## (001)-oriented polar orthorhombic ZrO2 (space group Pca2_1) between short-circuited (110)-oriented molybdenum electrodes, 8 cation planes thick, bcc Mo strained to fit the film, abrupt single-domain model, polarization counted from cubic fluorite, with 1 O added for each outermost cation at its top interface, polarized toward the top interface
RPBE on r2SCAN+rVV10 geometries results
remark: not checked against measurements; an energy is sensitive to the k-mesh; includes any change in the interface's reconstruction
uncorrected change in energy on oxygen uptake by the stoichiometric interface, with O2 at 0 K as reference: -3.38 eV per O added